{"formula": "AcOBr", "sg": "P4/nmm", "case": "(100) surface, 6.4 Å film", "xc": "DFT (r2SCAN)", "ionization potential [eV]": 5.29}
{"formula": "InGa₂P₂Sb", "sg": "Imm2, #44", "case": "(010) surface, 8.2 Å thick", "xc": "DFT (LDA)", "ionization potential [eV]": 4.55}
{"formula": "Pb4SnS5", "sg": "R-3m", "case": "(11-20) surface, 8.3 Å film", "xc": "TASK", "ionization potential [eV]": 4.29}
{"formula": "Cs2ZrCl6", "sg": "Fm-3m", "case": "(111) surface, 12.0 Å film", "xc": "DFT (r2SCAN)", "ionization potential [eV]": 7.16}
{"formula": "W3MoS4Te4", "case": "I substituting for S (site 2 of 2) in a sheet, 1 in 12", "xc": "HISS", "remark": "doubtful", "ionization potential [eV]": 4.51}
{"formula": "ordered Sn₀.₂₅Si₀.₂₅Ge₀.₅", "sg": "Pmc2₁, #26", "case": "(010) surface, d_slab = 14.2 Å, hydrogen termination", "xc": "optB86b-vdW", "ionization potential [eV]": 4.30}
{"formula": "ZrSn₄S₁₀", "sg": "C2/m, #12", "case": "isolated sheet, 1 monolayer", "xc": "HSE06+D3(BJ)", "ionization potential [eV]": 7.31}
{"formula": "Si₂CGe", "sg": "C2, #5", "case": "(100) surface, 12.0 Å thick", "xc": "DFT (r2SCAN)", "ionization potential [eV]": 5.10}